DFT results

When ordered Ga0.875Al0.125Se0.625S0.375 (P3m1) (+1.5% (0001) biaxial strain) is calculated with HSE06+D3, the relative change in the (0001) interplanar spacing is -1.074 %.
We ran rVV10 on VSn3S7Se (P3m1) (-3% (0001) biaxial strain) and found that its relative change in the (0001) interplanar spacing is 2.988 %.
We ran DFT-PBEsol on gadolinium yttrium phosphide (GdYP2) (R-3m) (+1.2% (0001) biaxial strain) and found that its relative change in the (0001) interplanar spacing is -0.958 %.
When HfW4Si3C8 (P3m1) (+3% (0001) biaxial strain) is calculated with DFT-r2SCAN, the relative change in the (0001) interplanar spacing is -2.089 %.
We ran DFT-r2SCAN on lanthanum copper oxide (LaCuO3) (R-3c) (+0.5% (0001) biaxial strain) and found that its relative change in the (0001) interplanar spacing is -0.419 %.
We ran r²SCAN+rVV10 on ordered W0.5Mo0.5S0.25Se1.75 (P3m1) (+1% (0001) biaxial strain) and found that its relative change in the (0001) interplanar spacing is -0.452 %.
We ran DFT-HSE06 on ordered Mg0.25Cd0.75Se0.25Te0.75 (P3m1) (-1.2% (0001) biaxial strain) and found that its relative change in the (0001) interplanar spacing is 0.975 %.
When magnesium molybdenum nitride (MgMoN2) (P6_3/mmc) (-1.5% (0001) biaxial strain) is calculated with DFT-PBEsol, the relative change in the (0001) interplanar spacing is 0.545 %.
When magnesium zinc oxide (MgZn2O3) (P-3m1) (-0.8% (0001) biaxial strain) is calculated with DFT-HSE06, the relative change in the (0001) interplanar spacing is 0.504 %.
When high-temperature hexagonal BaAl2O4 (-2.4% (0001) biaxial strain) is calculated with DFT-HSE06, the relative change in the (0001) interplanar spacing is 1.095 %.
When RbKSrCr2O8 (R3m) (+4.5% (0001) biaxial strain) is calculated with DFT-HSE06, the relative change in the (0001) interplanar spacing is -2.538 %.
When the Ce-Pt-Zn compound CePt2Zn3 (P6/mmm) (-1% (0001) biaxial strain) is calculated with DFT-PBEsol, the relative change in the (0001) interplanar spacing is 0.965 %.
We ran r²SCAN+D3(BJ) on titanium tin niobium selenide (TiSn2NbSe8) (P3m1) (-2% (0001) biaxial strain) and found that its relative change in the (0001) interplanar spacing is 1.202 %.
When ordered SnS0.2SeTe0.8 (P3m1) (-1% (0001) biaxial strain) is calculated with r²SCAN+D3(BJ), the relative change in the (0001) interplanar spacing is 0.974 %.
We ran HSE06+D3 on rhombohedral As2Te3 (+0.75% (0001) biaxial strain) and found that its relative change in the (0001) interplanar spacing is -0.952 %.
We ran DFT-r2SCAN on the Na-Hg-Ca-Bi compound Na2Hg2CaBi2 (R-3m) (-2% (0001) biaxial strain) and found that its relative change in the (0001) interplanar spacing is 1.974 %.
We ran DFT-HSE06 on 27H-SiC (+1% (0001) biaxial strain) and found that its relative change in the (0001) interplanar spacing is -0.198 %.
When palmierite-type Sr3V2O8 (-1.5% (0001) biaxial strain) is calculated with DFT-HSE06, the relative change in the (0001) interplanar spacing is 0.983 %.
When W3ZrS7Te (P3m1) (-0.8% biaxial strain in the (0001) plane) is calculated with r²SCAN+D3(BJ), the relative change in the (0001) interplanar spacing is 0.261 %.
We ran DFT-r2SCAN on manganese chromium iron silicide (Mn3Cr5Fe3Si5) (R3m) (+1.5% (0001) biaxial strain) (remark: doubtful) and found that its relative change in the (0001) interplanar spacing is -0.597 %.
When CdHg2S2Se (R3m) (-2.25% biaxial strain in the (0001) plane) is calculated with DFT-r2SCAN, the relative change in the (0001) interplanar spacing is 2.094 %.
When Cd2Al2Se3Te2 (P-3m1) (-1.5% biaxial strain in the (0001) plane) is calculated with HSE06+D3, the relative change in the (0001) interplanar spacing is 0.915 %.
When ZnSnSSe (P6_3mc) (+1% (0001) biaxial strain) is calculated with r²SCAN+rVV10, the relative change in the (0001) interplanar spacing is -0.658 %.
We ran DFT-PBEsol on the Co-Pd compound CoPd5 (P-6m2) (+1.6% (0001) biaxial strain) and found that its relative change in the (0001) interplanar spacing is -1.369 %.